DD-PBE0 on HSE06 geometries run on wurtzite ZnO in P63mc, N on O's site next to Na on Zn's site, charge +2, spin 1, about C1 symmetry, nucleus: Zn with 3 O at 1.93 Å and 1 N at 2.08 Å, 2.08 Å from the atom with the most spin (remark: the isotropic part lacks core polarization) finished: ⁶⁷Zn Fermi contact parameter a = 6.90 MHz, axial hyperfine parameter b(⁶⁷Zn) (where A∥ = a + 2b) = 3.31 MHz
hybrid DFT (HSE06) run on aluminum nitride, complex formed by a Zn dopant on an Al site and a N-site vacancy, charge -1, spin 1/2, about Cs symmetry, nucleus: Zn with 3 N at 2.03 to 2.09 Å, part of the defect, 2.86 Å from the atom with the most spin (remark: the isotropic part lacks core polarization) finished: ⁶⁷Zn Fermi contact parameter a = 62.6 MHz, axial hyperfine parameter b(⁶⁷Zn) (where A∥ = a + 2b) = 4.58 MHz
hybrid DFT (HSE06) run on sapphire (aluminum oxide), complex formed by a Mg dopant on an Al site and a Zn dopant on an Al site, charge +1, spin 3/2, about C1 symmetry, nucleus: Zn with 5 O at 1.90 to 2.07 Å, part of the defect, 5.62 Å from the atom with the most spin (remark: the isotropic part lacks core polarization) finished: ⁶⁷Zn Fermi contact parameter a = -35.1 MHz, axial hyperfine parameter b(⁶⁷Zn) (where A∥ = a + 2b) = -4.57 MHz
DD-PBE0 on HSE06 geometries run on HfSiO4 in I41/amd, Zn on Hf's site, charge -1, spin 1/2, about Cs symmetry, nucleus: Zn with 6 O at 2.06 to 2.26 Å, part of the defect, 2.7 Å from the atom with the most spin (remark: this charge is never the stable one; the isotropic part lacks core polarization) finished: ⁶⁷Zn Fermi contact parameter a = -5.82 MHz, axial hyperfine parameter b(⁶⁷Zn) (where A∥ = a + 2b) = 0.64 MHz
hybrid DFT (HSE06) run on monoclinic IGZO in P2/m, #10, complex formed by a Li dopant on a Zn site and a Zn-on-Ga antisite defect, Ga and Zn ordered in rows, charge -1, spin 1/2, about C1 symmetry, nucleus: Zn with 5 O at 1.98 to 2.24 Å, part of the defect, 2.01 Å from the atom with the most spin (remark: the isotropic part lacks core polarization) finished: ⁶⁷Zn Fermi contact parameter a = -15.2 MHz, axial hyperfine parameter b(⁶⁷Zn) (where A∥ = a + 2b) = -0.62 MHz
DD-PBE0 on HSE06 geometries run on gallium(III) arsenide, complex formed by a Zn dopant on a Ga site and an As-site vacancy, charge -1, spin 1/2, about Cs symmetry, nucleus: Zn with 3 As at 2.39 to 2.40 Å, part of the defect, 4.12 Å from the atom with the most spin (remark: this charge is never the stable one; the isotropic part lacks core polarization) finished: ⁶⁷Zn Fermi contact parameter a = -0.35 MHz, axial hyperfine parameter b(⁶⁷Zn) (where A∥ = a + 2b) = 0.06 MHz
DD-PBE0 on HSE06 geometries run on beta-gallium(III) oxide, complex formed by an Al dopant on a Ga site and a Zn dopant on a Ga site, charge 0, spin 1/2, on the Ga site with 4 O at a mean 1.84 Å and the Ga site with 6 O at a mean 2.00 Å, about C1 symmetry, nucleus: Zn with 4 O at 1.89 to 2.03 Å, part of the defect, 2.03 Å from the atom with the most spin (remark: the isotropic part lacks core polarization) finished: ⁶⁷Zn Fermi contact parameter a = -10.2 MHz, axial hyperfine parameter b(⁶⁷Zn) (where A∥ = a + 2b) = -1.18 MHz
DD-PBE0 on HSE06 geometries run on c-indium(III) oxide, complex formed by a Zn dopant on an In site and a Zr dopant on an In site, charge +1, spin 1/2, on the In site with 6 O at a mean 2.19 Å and the In site with 6 O at a mean 2.19 Å, about C1 symmetry, nucleus: Zn with 5 O at 2.05 to 2.18 Å, part of the defect, 2.67 Å from the atom with the most spin (remark: the isotropic part lacks core polarization) finished: ⁶⁷Zn Fermi contact parameter a = -16.5 MHz, axial hyperfine parameter b(⁶⁷Zn) (where A∥ = a + 2b) = 1.10 MHz